DFT results

r2SCAN+rVV10 predicts that NbNaCs2I6 in Fm-3m has an energy above hull of 42 meV/atom, a cohesive energy of 3.06 eV/atom, a density of 4.59 g/cm³ and a formation energy with spin-orbit coupling of -1.223 eV/atom.